Calculated properties

[SCAN] In3Al2GaP3As3 (space group Cm) (remark: doubtful: it includes the strain energy of another functional's geometry): enthalpy of mixing ΔH_mix from the R3m end members InAlPAs and InGaPAs = 0.802 meV atom⁻¹